Computed values

compound  symmetry  case  functional  remark  result
NiAuP  No. 129  -  r²SCAN  -  density 11.04 g/cm³; mean distance to the nearest neighbour 2.344 Å; lattice constant a 3.891 Å; lattice constant c 5.692 Å; mean distance from the Au site to its first shell of neighbours 2.427 Å
Ga4AsPSb2  No. 82  +0.5% uniaxial strain along [100]  PBEsol  -  lowest optical phonon at the zone centre (negative if imaginary) 63.24 cm⁻¹
TiPbSc2O6  No. 146  +3.6% biaxial strain in the (0001) plane  PBEsol  without LO-TO splitting  highest zone-center phonon 630 cm⁻¹
MoAlNb2  No. 123  -  r²SCAN  -  volume 16.8 Å³ per atom